At the Boltzmann equation in the hybrid HSE06, with P's mass set to 121.8 level, monoclinic Sn2Cd2Sb3P (C2) (temperature: 300, mass of: P, mass: 121.8) shows a mean relative phonon linewidth at 300 K (BTE, HSE06, one element's mass changed) of 1.45 %, a proportion of lattice thermal conductivity due to interband phonon tunnelling at 300 K (Boltzmann transport, HSE06, modified mass for one element) of 1.45 %, a proportion of heat-carrying phonon scattering due to 4-phonon interactions at 300 K (Peierls-Boltzmann equation, HSE06 hybrid functional, one element assigned a different mass) of 14.0 % and a phonon mean free path at 50% cumulative lattice thermal conductivity at 300 K (BTE, HSE06, one element's mass changed) of 148.8 nm.
According to Boltzmann equation in the hybrid HSE06, with Si's mass set to 75, rhombohedral Y2SiTe (R-3m) (temperature: 300, mass of: Si, mass: 75.0) has a mean relative phonon linewidth at 300 K (BTE, HSE06, one element's mass changed) of 0.50 %, a proportion of lattice thermal conductivity due to interband phonon tunnelling at 300 K (Boltzmann transport, HSE06, modified mass for one element) of 0.64 %, a proportion of heat-carrying phonon scattering due to 4-phonon interactions at 300 K (Peierls-Boltzmann equation, HSE06 hybrid functional, one element assigned a different mass) of 11.3 % and a phonon mean free path at 50% cumulative lattice thermal conductivity at 300 K (BTE, HSE06, one element's mass changed) of 31.6 nm.
At the Boltzmann equation in the hybrid HSE06, with Ni's mass set to 24.3 level, Mg3NiO4 (Pm-3m) (temperature: 300, mass of: Ni, mass: 24.3) shows a mean relative phonon linewidth at 300 K (BTE, HSE06, one element's mass changed) of 0.69 %, a proportion of lattice thermal conductivity due to interband phonon tunnelling at 300 K (Boltzmann transport, HSE06, modified mass for one element) of 1.74 %, a proportion of heat-carrying phonon scattering due to 4-phonon interactions at 300 K (Peierls-Boltzmann equation, HSE06 hybrid functional, one element assigned a different mass) of 8.7 % and a phonon mean free path at 50% cumulative lattice thermal conductivity at 300 K (BTE, HSE06, one element's mass changed) of 72.8 nm.
At the Boltzmann equation in the hybrid HSE06, with O's mass set to 64 level, calcite-type vanadium borate (temperature: 300, grain: 50, mass of: O, mass: 64.0) shows a mean relative phonon linewidth at 300 K (BTE, HSE06, one element's mass changed) of 0.64 %, a proportion of lattice thermal conductivity due to interband phonon tunnelling at 300 K (Boltzmann transport, HSE06, modified mass for one element) of 1.56 %, a proportion of heat-carrying phonon scattering due to 4-phonon interactions at 300 K (Peierls-Boltzmann equation, HSE06 hybrid functional, one element assigned a different mass) of 4.8 % and a phonon mean free path at 50% cumulative lattice thermal conductivity at 300 K (BTE, HSE06, one element's mass changed) of 40.7 nm.